Q: What does PBE give for WO2 in P21/c (constrained to the HfO2 lattice)?
A: The average nearest-neighbor distance is 2.088 Å and the ⟨d⟩ from the W site to its 7 NNs is 2.157 Å.

Task: estimate the PBEsol result for PbMgSeTe in R3m (constrained to the PbCdSeTe lattice).
Answer: average nearest-neighbor distance 2.936 Å and ⟨d⟩ from the Mg site to its 6 NNs 2.910 Å

Q: What does r²SCAN give for TaReSi in Ima2 (+1.5% equibiaxial strain in (100), other strain components zero)?
A: The average nearest-neighbor distance is 2.551 Å and the shortest Re–X distance (X in the first shell) is 2.440 Å.

Q: What does rev-vdW-DF2 give for PbGeCO in P3m1 (constrained to the PbSnCO lattice)?
A: The average nearest-neighbor distance is 2.075 Å and the ⟨d⟩ from the Ge site to its 4 NNs is 2.073 Å.